Calculated properties

| Crystal | Symmetry | System | Method | Computed band gap [eV] |
|---|---|---|---|---|
| ordered In0.25Ga0.75Se0.875S0.125 | P3m1 | biaxially strained by -0.5% in the (0001) plane | LDA | 0.6 |
| CdLiRbTe2 | I-4m2 | - | M11-L | 2.5 |